Calculated properties

With HSE, we obtain for the N_B-N_B complex in hexagonal BN (at the measured lattice, charge -1, spin 1/2, about C1 symmetry, nucleus: N with 2 N at 1.42 Å, part of the defect and with the most spin) (remark: a lower, rearranged state exists) a spin-up minus spin-down p occupation in the atom's PAW sphere of 0.433 electrons.
Calculations on As on Ge's site next to interstitial H in diamond-cubic Ge (space group Fd-3m) (at the measured lattice, charge 0, C3v symmetry, local vibrational mode: the highest of 2, mainly a stretch of Ge-H) with GGA-PBEsol (remark: the cell may be too small) yield an ω_harm (64-site cell, 1 k-point) of 1603 cm-1.
Calculations on a Bi_In center in cubic In2O3 (charge +1, spin 1/2, on the In site with 6 O at a mean 2.19 Å, about C2 symmetry, nucleus: O with 3 In at 2.17 to 2.26 Å and 1 Bi at 2.23 Å, 2.23 Å from the atom with the most spin, mean of 2 alike) with r²SCAN on HSE06 geometries yield a net spin within the atom's Voronoi cell of 0.099 electrons.
With BEEF-vdW on rev-vdW-DF2 geometries, we obtain for an ordered monolayer of the amine C10H6F17N (R-NH2 → RNH2*, R = 1H,1H,2H,2H-perfluorodecyl) on clean Ru(0001) single-crystal surface (Γ = 2.27 molecules nm⁻², 1/cell) (remark: this kind of calculation missed its lab check; such changes were mostly too negative) a work-function modification Δϕ due to the coating of -0.98 eV.
With dielectric-dependent r²SCAN hybrid on r²SCAN geometries, we obtain for P_N at an a-type edge threading dislocation in aluminum nitride (AlN) (space group P6_3mc, #186) (Burgers vector 1/3⟨11-20⟩, line along [0001], glide plane (1-100), core structure: 4 ring, one defect per 10.0 Å of line) (remark: the same calculation in r2SCAN missed its lab check in Si; the clean core has a lower form, which was corrected for; the core shifts or is rebuilt, so it depends on the defects' spacing) a defect–dislocation interaction energy at defect charge q = 0, with attraction counted as positive of 3.89 eV.
With harmonic transition-state theory on rev-vdW-DF2, we obtain for the elementary step *Zn(C2H5) + *WOF4 → *Zn(C2H5)F + *WOF3 on the W(110) surface (remark: this method missed its lab check on barriers; an adsorbate has partly split; a lower path, on which other bonds change too, may exist; only an estimate, as no saddle converged) a log10 kb (s⁻¹ per site, unit coverages) at 300 °C of -2.4.
With rev-vdW-DF2//r²SCAN+rVV10, we obtain for the reaction HfH2* + F* + SiH4(g) → HfH3* + SiH3F(g) at a top Hf atom (originally bonded to 6 F) on HfF4(-111) surface (surface unit cell of 1.78 nm²) (remark: not checked against measurements) a reaction energy of the ligand's uptake of 0.82 eV.
With r²SCAN on HSE06 geometries, we obtain for Na on Mg's site next to a vacancy of Mg in MgO (space group Fm-3m) (charge 0, spin 3/2, about Cs symmetry, nucleus: O with 4 Mg at 2.02 to 2.17 Å and 1 Na at 2.25 Å, with the most spin, mean of 2 alike) (remark: in a test radical the isotropic part was over 25% off the all-electron value) a ¹⁷O isotropic hyperfine coupling constant of -26.7 MHz and a uniaxial hyperfine constant b of the oxygen-17 nucleus (A∥ = a + 2b) of -33.1 MHz.
With rev-vdW-DF2//r²SCAN+rVV10, we obtain for SiH2(NHtBu)2 adsorbed on bare Si0.5Ge0.5(100), with buckled dimers (p(2×2)) (coverage 0.41 per nm², reacted: split into SiC4H12N (on Ge and Si) and C4H10N (on Si), 1 Si-N bond opened) (remark: the same calculation in r2SCAN+rVV10 missed its lab check; one random arrangement of the alloy; other products may be lower) an energy of reactive adsorption from the gas phase, negative for exothermic adsorption of -2.30 eV.
Calculations on N2O* dissociation to NO* + N* on O/Mo(110) with 10.7 O atoms/nm² (1.12 nm² surface supercell) with rev-vdW-DF2 (remark: this method missed its lab check on clean surfaces' barriers; the layer rearranges into a higher form than its reference, and a lower one may exist; an adsorbed state may be short-lived; it may split as it lands; the layer has a lower arrangement that the search missed; the barrier may be far too high, as the path may not begin at the reactant's lowest pose; the barrier may be far too high, as the top wasn't joined to the reactant; no saddle, as the path falls straight to the products) yield an activation energy along the proposed path, from the adsorbed reactant of 0.65 eV.
With HSE06-D3//r²SCAN+rVV10, we obtain for hexafluorobutadiene adsorbed on bare monoclinic HfO2(001) (coverage 0.95 per nm², reacted: split into C4F4 (on Hf and O) and 2 × F (on Hf), 2 C-F bonds opened) (remark: not checked against measurements; the surface is metastable, as it has a lower form; other products may be lower) an energy of reactive adsorption from the gas phase, negative for exothermic adsorption of -5.59 eV.
Calculations on the reaction Ni(acac)2* → Ni(acac)* + acac* on Ni/Si-terminated NiSi(111) precovered with 7.8 Ni per nm² (1.54 nm² cell, acac: acetylacetonate) with harmonic transition-state theory on rev-vdW-DF2 (remark: this method missed its lab check on clean surfaces' barriers; the surface itself rearranges; DFT didn't follow the whole path; may be too fast, as any rise to the separated fragments isn't counted) yield a lg(k_fwd/s⁻¹) at 200 °C of 5.2, a lg(k_fwd/s⁻¹) at 300 °C of 6.7, a lg(k_fwd/s⁻¹) at 400 °C of 7.7 and a log10 of the probability of reaction per surface impingement from the gas at 300 °C of 0.0.
With ωB97M-V//ωB97X-D3(BJ), we obtain for the gas-phase dissociation SnCl2(NMe2)2⁺ → SnCl2(NMe2) + NMe2⁺ (rearranged) (remark: not checked against measurements) an E_diss at 0 K of 0.07 eV.
With PBEsol ΔSCF on r²SCAN+rVV10 geometries, we obtain for a Hf atom (in C2H3Cl2HfO2; bonded to 2 O and 2 Cl, and to 2 O of the surface) of the adsorbed product of the step O-HfCl3* + AcOH → O-HfCl2(OAc)* + HCl (earlier: HfCl4 binds at O-H and loses Cl as HCl) on α-cristobalite SiO2(101) surface with 4.9 single silanol groups per nm² (at a coverage of 0.61/nm²) (remark: not checked against measurements; the product may have lower forms; less sure for a transition metal in a compound) a Hf 4f7/2 CLS relative to Hf coordinated to 4 Cl in an isolated HfCl4 molecule of -1.07 eV.
With r²SCAN+rVV10, we obtain for the band of the symmetric N-H stretch of NH2 bonded to Si (one mode per cell) at the reacting site after the step N-H* + Hf(NEtMe)4 → N-Hf(NEtMe)3* + HNEtMe on NH2/NH-terminated β-Si3N4(0001) (6.0 NH2 nm⁻², 6.0 NH nm⁻²) (1.5 nm² supercell) (remark: such values missed their lab check in r2SCAN+rVV10; the product may have lower forms) a harmonic frequency ω of 3481 cm-1, an anharmonic frequency (Morse estimate) of 3322 cm-1 and a ν̃_harm with H replaced by ²H of 2518 cm-1.
With GGA-PBEsol, we obtain for C interstitial transport along the (113) twin in C54-structured TiSi2 (axes ordered a < b < c) (remark: not checked against measurements) an E_seg relative to the same defect in bulk TiSi2 (negative = bound) of -1.83 eV.
Calculations on the reaction Ir(Me-amd)(CO)2* → Ir(CO)2* + Me-amd* on Ir(111) precovered with 15.5 Zn per nm² (1.61 nm² cell, Me-amd: N,N'-dimethylacetamidinate) with harmonic transition-state theory on r²SCAN+rVV10//rev-vdW-DF2 (remark: the same calculation in rev-vdW-DF2 missed its lab check on clean surfaces' barriers; DFT didn't follow the whole path; may be too fast, as any rise to the separated fragments isn't counted) yield a lg(k_fwd/s⁻¹) at 200 °C of 9.0, a lg(k_fwd/s⁻¹) at 300 °C of 9.7, a lg(k_fwd/s⁻¹) at 400 °C of 10.1 and a log10 of the probability of reaction per surface impingement from the gas at 300 °C of 0.0.
With a mean-field microkinetic model on optB88-vdW//rev-vdW-DF2 (worse than guessing on published processes), we obtain for thermal ALD of ZrSi2 on ZrSi2(021) with Si termination (lattice axes c < a < b), ZrF4 then Si3H8 (doses: 10 Pa for 2 s then 100 Pa for 10 s, with 5 s purges) (remark: this model missed its lab check; some by-products' volatility is assumed; self-limited growth) a net Si GPC at 400 °C of 2.4 atoms/nm² and a net Zr GPC at 400 °C of 1.2 atoms/nm².
Calculations on the aqueous conversion of [Ti(C2O4)2(H2O)3] (pentagonal bipyramidal, singlet, ligand bound by 4 carboxyl O) to [Ti(C2O4)2(H2O)2] (octahedral, singlet, ligand bound by 4 carboxyl O) (balanced by liquid water; ligand, in any protonation state: oxalate) with LC-ωPBE-D3(BJ)/SMD//B3LYP-D4 with no outer waters (remark: not checked against measurements) yield a standard Gibbs energy change at 25 °C of -14.1 kJ/mol.
With PBE0-D3(BJ)/SMD//B3LYP-D4, we obtain for the reaction SiF3-OSn(OH)3 + HF2⁻ (aqueous Si–O cleavage, Sn silicate cluster model) (3 added explicit waters, c(etchant) = 1 mol/L, along the associative path) (remark: this method missed its lab check; includes the metal's uptake of water; the metal may hold too few waters; forms with a further bridge, which can be much lower, were left out) a ΔGRC relative to isolated reactants (T = 25 °C) of -41.6 kJ/mol, a Gibbs free energy of the first transition state (Si-F bond formation and 2 H transfers) relative to the separated reactants at 25 °C of -23.1 kJ/mol, a relative Gibbs energy of intermediate 1 (adduct, 25 °C, separated reactants = 0) of -45.5 kJ/mol, a ΔG(TS2, 2 H transfers) vs. separated reactants at 25 °C of -27.6 kJ/mol, a G_rel of intermediate 2 (adduct, 25 °C, reference: reactants at infinite separation) of -42.1 kJ/mol and a relative Gibbs energy of TS3 at 25 °C (Si-O bond formation and H transfer, separated reactants = 0) of -20.3 kJ/mol.
With B3LYP-D4/C-PCM, we obtain for aqueous-phase oxidation of the Ge-Ge bond of Ge(OH)3-GeH3 (Ge cluster model) by H2O2 + HCl (microsolvated by 3 additional waters, 1 M etchant with its components preassociated, oxidation via a stepwise route) (remark: this method missed its lab check; a lower path may exist; ωB97M-V's barriers for Ge and SiGe are far above those from measured etch rates) a rise in G at 25 °C evaluated between the same two points as the ωB97M-V barrier of 81.1 kJ/mol.
With r²SCAN, we obtain for an O atom (bonded to 2 In and 1 Zn; 2.93 Å from the defect) at an O vacancy holding one H (charge -1; as H on metal; the missing O was bonded to 2 In, 1 Ga and 1 Zn; nearest metals Zn at 1.9 Å, In at 2.3 Å, In at 2.3 Å, Ga at 2.5 Å and In at 3.4 Å) in non-crystalline In–Ga–Zn oxide with [In]:[Ga]:[Zn] = 1:2:1 (remark: such values missed their lab check; a learned potential made the glass; it may ionize in a larger cell; metals trap two of the electrons, and in HSE06 such forms are almost never as stable as charge +1) a ¹⁷O quadrupole coupling constant (C_Q) of 4.88 MHz and an asymmetry ηQ of the quadrupole coupling tensor of 0.23.
Calculations on the aqueous oxidation of the Si-Si bond of SiH(SiH3)F-SiH3 (a cluster model of silicon) by H2O2 with HCl (3 further explicit waters, etchant at 1 mol/L, its parts already together, an alternative to the lowest path found, one-step oxidation) with PBE0-D3(BJ)/SMD//B3LYP-D4 (remark: this method missed its lab check) yield a maximum Gibbs energy rise from the reactants or any minimum to a later transition state at 25 °C of 92.0 kJ/mol.
Calculations on a Ga atom (neighbours O at 1.83, 1.85, 1.85, 2.01 and 2.17 Å; nearest metal Ga at 2.93 Å) in non-crystalline In–Ga–Zn oxide with [In]:[Ga]:[Zn] = 1:4:1 (melt-quench model no. 7, without defects) with r²SCAN (remark: not checked against measurements; a learned potential made the glass) yield an initial-state Ga 1s binding energy relative to the average for gallium in the defect-free film of -0.13 eV.
With GGA-PBEsol, we obtain for an SnS-type monolayer of SnS (at -2% strain along the armchair axis with the other axis held, in a form that is relaxed from a start with the two planes slid opposite ways, and the metals close together between the chalcogens, on the polar form's lattice) (remark: not checked against measurements; it has no polar well) a ΔE vs. the polar structure of 485.91 meV per 4-atom cell.
Calculations on gaseous B(GeH3)Cl2 (name: dichloro(germyl)borane) with G0W0@ωB97X-D3(BJ)//ωB97X-D3(BJ) yield a binding energy of occupied level 1, counted from the highest, with levels of like energy grouped of 10.7 eV, a binding energy of occupied level 2, counted from the highest, with levels of like energy grouped of 11.9 eV, a binding energy of occupied level 3, counted from the highest, with levels of like energy grouped of 12.3 eV, a binding energy of occupied level 4, counted from the highest, with levels of like energy grouped of 12.5 eV, a binding energy of occupied level 5, counted from the highest, with levels of like energy grouped of 13.8 eV and a binding energy of occupied level 6, counted from the highest, with levels of like energy grouped of 15.0 eV.
With rev-vdW-DF2, we obtain for the band of the Mo-Si stretch of Si bonded to Mo and three Si (mixed with the motion of the slab's own bonds; one mode per cell) at the reacting site after the step Si-H* + Mo(NtBu)2(NMe2)2 → Si-Mo(NtBu)2(NMe2)* + HNMe2 on hydrogen-terminated silicon (100)-(2×1) with one hydrogen atom at each end of every dimer (1.2 nm² supercell) (remark: not checked against measurements; the product may have lower forms) an infrared intensity per cell for polarization perpendicular to the surface of 0.0 km/mol.
With r²SCAN+rVV10, we obtain for antipolar orthorhombic (Pbca) HfO2 with La on 6.25% of the cation sites, compensating vacancies on 1.56% of the O sites and uncompensated vacancies on 3.12% of the O sites (stress-free, one quasi-random Hf30La2O61 cell) an effective coordination number of lanthanum of 6.1, an average length of bonds to La of 2.413 angstrom, an effective coordination number of hafnium of 6.5, an average length of bonds to Hf of 2.130 angstrom, an effective coordination number of oxygen of 3.3 and an average length of bonds to O of 2.133 angstrom.
With DD-r²SCAN, we obtain for a Se_Zn center in sphalerite ZnSe (net spin moment: 0 μB for charge +2, 1 μB for charge +1) a configuration coordinate displacement ΔQ for the +2/+1 transition of 5.37 amu^½ Å and a maximum atomic displacement between charge states +2 and +1 of 0.52 angstrom.
Calculations on the Zn_Al-C_Al complex in sapphire (Al2O3) (charge +3, spin 3/2, about C3 symmetry, nucleus: C with 3 O at 1.29 Å, part of the defect, 2.86 Å from the atom with the most spin) with r²SCAN on HSE06 geometries (remark: a state with opposed spins is lower; the ground state is unsure) yield a net spin within the atom's Voronoi cell of 0.001 electrons.
Calculations on an In atom (bonded to 5 O at 2.07 to 2.33 Å) in non-crystalline In–Ga–Zn oxide with [In]:[Ga]:[Zn] = 2:3:1 (melt-quench model no. 7, without defects) with r²SCAN with semicore states (remark: such values missed their lab check, which had only other elements; a learned potential made the glass; the sign means little, as η is near 1) yield a ¹¹⁵In nuclear quadrupole coupling constant (C_Q) of 233 MHz.
With r²SCAN, we obtain for a Ga atom (bonded to 4 O; to 5 O without the defect; 3.49 Å from the defect) at interstitial H (charge -1; as H on metal; nearest metals Zn at 1.6 Å, Zn at 1.7 Å, Ga at 3.2 Å, Ga at 3.2 Å and Ga at 3.5 Å) in a-GaZnO (Ga:Zn = 1:1) (remark: such values missed their lab check; a learned potential made the glass; usually not the lowest form at this charge; includes a lasting rearrangement of the glass) a C_Q (e²qQ/h) of ⁷¹Ga of 11.8 MHz and an asymmetry ηQ of the quadrupole coupling tensor of 0.58.